Within r2SCAN+rVV10, C$_{12}$H$_{8}$O$_{2}$N$_{4}$ (space group C2/m, monoclinic) is found to have a formation energy of -0.01 eV per atom. NbOF3 (space group P212121) was studied in r2SCAN meta-GGA, where its mean Bader charge (Nb) equals 3.04 e, its mean Bader charge (O) equals -1.07 e and its mean Bader charge (F) equals -0.66 e.